Formula  Symmetry  System  Functional  Remark  Result
nickel platinum telluride NiPt$_{4}$Te$_{8}$  P3m1  -  r2SCAN+rVV10  -  volume 24 Å³/atom
Rb2CuAs  Cmcm  -  r²SCAN  -  formation energy -0.4 eV/atom
HfTa  Cmmm  (111) surface  r²SCAN  -  work function 4.3 eV
strontium lanthanum oxide Sr$_{3}$La$_{4}$O$_{3}$  I4/mmm  -  r2SCAN+rVV10  -  density 5.82 g/cm³; energy above competing phases 127 meV/atom; cohesive energy 4.88 eV/atom; states at Fermi level 0.41 per eV per atom
indium aluminum phosphide InAl$_{2}$P$_{3}$  Cc  (101) facet  r²SCAN  -  surface energy 0.9 J/m2
B$_{2}$N$_{2}$SnZr$_{4}$  P3m1  -  r²SCAN  -  volume 14 Å³/atom
tetragonal perovskite potassium niobate  -  (100) facet, against: water  band alignment (HSE06, as a correction to r2SCAN+rVV10)  about 1.8 eV less on a face of like energy; a learned potential puts a cut that couldn't be used 0.21 J/m² lower  margin for making hydrogen at pH 7 by HSE06 1.31 eV
chromium uranium oxide CrUO$_{6}$  C2/m  -  r2SCAN+rVV10  -  magnetic moment 0.0 μB/atom
Mn2Ni5Al  P4/mmm  -  r²SCAN  -  largest atomic moment 3.66 μB; magnetisation 1.30 T; size of the spin polarisation at Fermi level 34 %; lead of parallel spins over the best other order 65 meV per magnetic atom
copper germanide Cu$_{5}$Ge  C2/m  (001) facet  r²SCAN  -  work function 4.7 eV
TiW$_{2}$Au intermetallic  P4/nmm  -  r²SCAN  -  shear modulus 103 GPa; Young's modulus 269 GPa
FeLiMo$_{3}$O$_{8}$Zn  R3m  -  r²SCAN  -  density 5.98 g/cm³; energy above competing phases 15 meV/atom; cohesive energy 5.33 eV/atom
Ti4GaGe  P-6m2  -  r²SCAN  -  shear modulus 81 GPa; Young's modulus 201 GPa
HfNi$_{5}$ intermetallic  F$\bar{4}$3m  -  r²SCAN  -  largest atomic moment 0.64 μB; magnetisation 0.24 T; size of the spin polarisation at Fermi level 59 %; lead of parallel spins over the best other order 55 meV per magnetic atom
ScIrAl$_{2}$ intermetallic  Cmcm  -  r²SCAN  -  volume 17 Å³/atom
Hf7Mo9Si8  Pm  (10-1) surface  r²SCAN  -  surface energy 2.5 J/m2
Sr15GeO16  R3m  -  G0W0 with spin-orbit coupling  -  calculated band gap 4.1 eV
strontium niobium oxide Sr$_{4}$Nb$_{5}$O$_{15}$  C2/m  (111) facet  r²SCAN  -  surface energy 1.2 J/m2
La7Pd3  P63mc  -  r²SCAN  -  density 6.96 g/cm³; energy above competing phases -16 meV/atom; cohesive energy 4.52 eV/atom; states at Fermi level 1.04 per eV per atom
Ti16Ru15Sb  Fm-3m  (111) surface  r²SCAN  -  surface energy 2.5 J/m2
Sc2InGa2  P4/mbm  -  r²SCAN  -  magnetic moment 0.0 μB/atom
copper magnesium tin selenide  I$\bar{4}$  -  HSE06  -  calculated least direct gap 0.97 eV; calculated band gap with spin-orbit coupling 0.89 eV
Ta$_{4}$Pt$_{5}$Sn$_{5}$ intermetallic  I$\bar{4}$  -  r²SCAN  -  calculated least direct gap 1.57 eV
rubidium vanadium fluoride RbVF$_{4}$  P$\bar{6}$2m  -  r2SCAN+U  -  volume 16 Å³/atom